DFT results

[r2SCAN] CsCl-type LaMg, +1% biaxial strain in the (110) plane: lowest zone-center optical phonon frequency (negative if imaginary) = 190.3 cm⁻¹
[r2SCAN] Mg2O5Zn3 (No. 166): directionally averaged hole effective mass (harmonic mean) = 1.246 mₑ
[PBEsol] Cs2F2H2Mg (No. 139), -3% uniaxial strain along [001]: strain energy = 2.197 meV per atom, stress along the uniaxial loading direction (positive for tension) = -1.154 GPa
[PBEsol] As2Ga5P2Sb (No. 119): calculated smallest direct gap = 0.431 eV
[PET-OMat-S (machine-learned potential)] MoO8SiTa2 (No. 115) (remark: without LO-TO splitting): ω_max(Γ) = 690 cm⁻¹
[PBEsol0] AlGa2N6Sc3 (No. 8), +0.8% biaxial strain in the (100) plane: calculated smallest direct gap = 4.126 eV
[PBEsol] Co3NiSi8 (C2/m), -1.5% biaxial strain in the (100) plane: longest Co–neighbour distance in the first coordination sphere = 2.319 angstrom, strain component in the direction normal to (100) = 1.259 %
[LAK] BiSbSeTe2 (No. 8), -2.4% uniaxial strain along [100]: calculated band-gap energy = 0.4 eV